First-principles data

Calculations on Ti5In (space group P-62m) with r2SCAN+SOC (remark: doubtful: it includes the strain energy of another functional's geometry) yield a formation enthalpy of -0.09 eV/atom.

Calculations on AlGaO$_{3}$ (space group P6$_{1}$) with DFT (r2SCAN) yield a formation enthalpy of -2.62 eV/atom.

Calculations on Rb3NbSe3Te (space group Cmc21) with PET-OMAD-S+D3(BJ) (machine-learned potential) yield a formation enthalpy of -0.95 eV/atom.

With DFT (PBEsol), we obtain for BeZn$_{3}$Te$_{3}$S (space group R3m) a formation enthalpy of -0.45 eV/atom.

With SevenNet-0 (machine-learned potential), we obtain for ordered Sn$_{0.25}$Ge$_{0.75}$O (space group P1) (remark: doubtful: it includes the strain energy of another functional's geometry) a formation enthalpy of -1.28 eV/atom.

With DFT (r2SCAN), we obtain for BaInBi$_{4}$ (space group F-43m) a formation enthalpy of -0.30 eV/atom.

Calculations on ordered CoSi$_{0.25}$Ge$_{0.75}$ (space group Cm) with DFT (LDA) (remark: doubtful: it includes the strain energy of another functional's geometry) yield a formation enthalpy of -0.38 eV/atom.

With DFT (r2SCAN), we obtain for MgHf$_{12}$In$_{3}$ (space group P4/mmm) a formation enthalpy of -0.11 eV/atom.